DFT results

Compound; Symmetry; System; Theory; Remark; Specific surface energy [J m⁻²]
SrAg₂Te₂; C2/c, monoclinic; (010) surface, thickness t = 8.8 Å; HISS; doubtful: it includes the strain energy of another functional's geometry; 0.50
MgMnCu2S4; I-42m; (100) surface, 5.3 Å film; GGA-PBEsol; -; 0.96
SrMgAu2Ga2; P-3m1; (10-10) surface, 11.6 Å film; r²SCAN; -; 1.15
K2Ni3Se4; Fddd; (010) surface, 5.2 Å film; r²SCAN+rVV10; doubtful: it includes the strain energy of another functional's geometry; 0.89
RhCo₃Pt₂; P3̄m1, trigonal; (101̄0) surface, thickness t = 9.2 Å; SOGGA; doubtful: it includes the strain energy of another functional's geometry; 2.52
SrLaPd₂As₂; P3̄m1, trigonal; (112̄0) surface, thickness t = 8.6 Å; SevenNet-0 (machine-learned potential); -; 0.85
Y₂Se₃; R3̄c, rhombohedral; (101̄1) surface, thickness t = 11.7 Å; MACE-MPA-0 (machine-learned potential); -; 0.73
RhCu₅; C2/m, monoclinic; (010) surface, thickness t = 5.4 Å; PET-OMat-S (machine-learned potential); -; 1.72
CaSnO₃; Pnma, orthorhombic; (100) surface, thickness t = 8.5 Å; rigid-ion Morse (force field); -; 1.85
Zr₂CoGa; P2₁/m, monoclinic; (010) surface, thickness t = 3.7 Å; HSE06; doubtful: it includes the strain energy of another functional's geometry; 1.78
tetragonal KBH₄; -; (001) surface, thickness t = 9.8 Å; LDA; -; 0.18
ferropseudobrookite (FeTi₂O₅); -; (001) surface, thickness t = 20.0 Å; HSE06; -; 1.10
LiSnAs; R3̄m, rhombohedral; (101̄1) surface, thickness t = 3.6 Å; GAM; -; 0.24
Hf4TiN5; I4/m; (100) surface, 14.1 Å film; r²SCAN; -; 2.11
Hf₄C₂AsS; P6̄m2, hexagonal; (112̄0) surface, thickness t = 5.0 Å; BEEF-vdW; doubtful: it includes the strain energy of another functional's geometry; 2.31
IrIn₂O₆; Pnnm, orthorhombic; (001) surface, thickness t = 13.1 Å; HISS+SOC; doubtful: it includes the strain energy of another functional's geometry; 1.70